Calculated properties

## BaAg2MgV2O8 (P-3)
DFT (r2SCAN) results
high-frequency relative permittivity: 4.21
wavenumber of the lowest optical phonon at the Γ point: 51 1/cm
highest zone-centre phonon wavenumber with the longitudinal-optical (LO) correction: 930 1/cm

## LiCaN (Pnma)
DFT (r2SCAN) results
high-frequency relative permittivity: 5.27